DFT results

[r2SCAN+rVV10] ZrAu2Cs2Te4 [C222, #21]: number of electrons in occupied 5s states per Te atom = 1.8, mean energy of the filled tellurium 5s states measured from the valence band edge = -10.96 eV, number of electrons in occupied 5p states per Te atom = 4.7, mean energy of the filled tellurium 5p states measured from the valence band edge = -2.27 eV
[r2SCAN meta-GGA] MgZn2Al2 [I4/mmm]: number of electrons in occupied 3d states per Zn atom = 9.9, occupied Zn 3d band center relative to the Fermi level = -7.72 eV, number of electrons in occupied 3p states per Al atom = 2.8, occupied Al 3p band center relative to the Fermi level = -3.60 eV
[r2SCAN meta-GGA] PuMn2Na3Se6 [C2/m, #12]: number of electrons in occupied 3d states per Mn atom = 5.3, occupied Mn 3d band center relative to the Fermi level = -3.28 eV, number of electrons in occupied 6d states per Pu atom = 2.4, number of electrons in occupied 5f states per Pu atom = 5.1, occupied Pu 5f band center relative to the Fermi level = -1.47 eV, number of electrons in occupied 4p states per Se atom = 4.8
[r2SCAN meta-GGA] Be4TeO7 [F-43m, #216]: number of electrons in occupied 5s states per Te atom = 0.7, mean energy of the filled tellurium 5s states measured from the valence band edge = -9.98 eV, number of electrons in occupied 5p states per Te atom = 1.3, mean energy of the filled tellurium 5p states measured from the valence band edge = -5.92 eV, number of electrons in occupied 2p states per O atom = 5.0, mean energy of the filled oxygen 2p states measured from the valence band edge = -2.98 eV
[r2SCAN meta-GGA] CaCu2Au4 [I4/mmm]: number of electrons in occupied 3d states per Cu atom = 9.8, occupied Cu 3d band center relative to the Fermi level = -2.41 eV, number of electrons in occupied 5d states per Au atom = 9.8, occupied Au 5d band center relative to the Fermi level = -4.65 eV
[r2SCAN meta-GGA] In12MgLa3 [P4/mmm, #123]: number of electrons in occupied 5d states per La atom = 2.5, occupied La 5d band center relative to the Fermi level = -2.11 eV, number of electrons in occupied 4f states per La atom = 0.1, occupied La 4f band center relative to the Fermi level = -1.16 eV, number of electrons in occupied 5s states per In atom = 1.2, occupied In 5s band center relative to the Fermi level = -5.12 eV
[r2SCAN meta-GGA] GaBa2Ge [Amm2, #38]: number of electrons in occupied 5p states per Ba atom = 6.0, occupied Ba 5p band center relative to the Fermi level = -14.05 eV, number of electrons in occupied 4s states per Ga atom = 1.5, occupied Ga 4s band center relative to the Fermi level = -5.73 eV, number of electrons in occupied 4p states per Ga atom = 2.7, occupied Ga 4p band center relative to the Fermi level = -1.79 eV
[r2SCAN+rVV10] Ba2CdTe2F2 [P-4m2]: number of electrons in occupied 5p states per Ba atom = 6.0, mean energy of the filled barium 5p states measured from the valence band edge = -12.52 eV, number of electrons in occupied 4d states per Cd atom = 10, mean energy of the filled cadmium 4d states measured from the valence band edge = -8.21 eV, number of electrons in occupied 5s states per Te atom = 1.9, mean energy of the filled tellurium 5s states measured from the valence band edge = -10.10 eV
[r2SCAN+rVV10] C8H20Cl5Hg2N [P-1, #2]: number of electrons in occupied 2p states per N atom = 3.1, mean energy of the filled nitrogen 2p states measured from the valence band edge = -6.12 eV, number of electrons in occupied 1s states per H atom = 0.7, mean energy of the filled hydrogen 1s states measured from the valence band edge = -4.36 eV, number of electrons in occupied 5d states per Hg atom = 9.9, mean energy of the filled mercury 5d states measured from the valence band edge = -5.02 eV
[r2SCAN+rVV10] ordered La3GeTe1.5Se0.5 [C2/m, #12]: number of electrons in occupied 4p states per Ge atom = 3.0, occupied Ge 4p band center relative to the Fermi level = -1.38 eV, number of electrons in occupied 5s states per Te atom = 1.6, occupied Te 5s band center relative to the Fermi level = -11.84 eV, number of electrons in occupied 5p states per Te atom = 4.4, occupied Te 5p band center relative to the Fermi level = -3.56 eV
[r2SCAN meta-GGA] GaPtPd [Pnma, #62]: number of electrons in occupied 4d states per Pd atom = 9.3, occupied Pd 4d band center relative to the Fermi level = -3.23 eV, number of electrons in occupied 5d states per Pt atom = 9.0, occupied Pt 5d band center relative to the Fermi level = -3.37 eV, number of electrons in occupied 4s states per Ga atom = 1.1, occupied Ga 4s band center relative to the Fermi level = -7.41 eV
[r2SCAN meta-GGA] Ga12CoY4 [Im-3m, #229]: number of electrons in occupied 4d states per Y atom = 2.4, occupied Y 4d band center relative to the Fermi level = -2.70 eV, number of electrons in occupied 3d states per Co atom = 8.0, occupied Co 3d band center relative to the Fermi level = -1.49 eV, number of electrons in occupied 4s states per Ga atom = 1.1, occupied Ga 4s band center relative to the Fermi level = -6.27 eV